Simulation summary

compound  case  method  remark  result
hydroxylated (101) surface of α-cristobalite SiO2, 4.9 OH nm⁻², all single silanols  reaction O-AlMe(OiPr)* + H → O-Al(OiPr)(CH2)* + H2 (hydrogen abstraction by a radical; following O-H* + AlMe2(OiPr) → O-AlMe(OiPr)* + CH4; the grafted Al is bonded to one O and one OH of the surface), A = 1.63 nm² per surface cell  r²SCAN+rVV10  not checked against measurements  precursor-state adsorption energy before reaction (negative = bound) -0.09 eV; energy of reaction between isolated reactants and isolated products -0.21 eV; reaction energy ΔE, separated reactants → adsorbed products (before desorption) -0.30 eV; energy cost of desorbing the gaseous product from the surface 0.09 eV
dimerized Si(100)-(2×1) with one terminal Si-F bond per dimer atom  etch step (*Si)2(*SiF)Si• + NF3(g) → (*Si)2(*SiF)SiF + NF2(g) (the dangling bond taking F from NF3), simulation cell of 1.18 nm²  transition-state theory on rev-vdW-DF2//r²SCAN+rVV10  r2SCAN+rVV10 missed its lab check on barriers; semilocal DFT tends to lower or remove radicals' barriers  log10 of the rate of passage through the TS in s⁻¹ per free site from the gas-phase reactant at 1 Torr and 25 °C 4.4; log10 of the rate of passage through the TS in s⁻¹ per free site from the gas-phase reactant at 1 Torr and 250 °C 3.8; log10 of the rate of passage through the TS in s⁻¹ per free site from the gas-phase reactant at 1 Torr and 600 °C 3.7